MACE-MPA-0 (machine-learned potential) predicts that ZrHf$_{2}$O (C2) has a heat of formation of -1.44 eV per atom.

r2SCAN gives a neutral indium-on-gallium antisite defect (In$_\text{Ga}$) in GaInMgO$_{4}$ (Imma) (supercell size: 28 atoms) a mean outward relaxation of the nearest neighbours around the defect of 0.145 Å and a largest host-atom relaxation distance of 0.154 Å.

r2SCAN predicts that Bi$_{3}$Na$_{6}$K$_{6}$Sb (Cm) (remark: doubtful: it includes the strain energy of another functional's geometry) has a formation energy referenced to the P3m1 phases of K$_{3}$Na$_{3}$Bi$_{2}$ and K$_{3}$Na$_{3}$Sb$_{2}$ of 1.388 meV atom⁻¹.

HSE06 gives O substituting for Br in a sheet of RhTeBr (1 in 12) a calculated widest band gap in the vicinity of the Fermi level of 1.524 eV, a calculated energy separation between the highest filled and lowest empty states of 1.524 eV, a net spin magnetisation per cell of 1 μ_B and a max. atomic spin moment m$_{s}$ of 0.598 μ_B.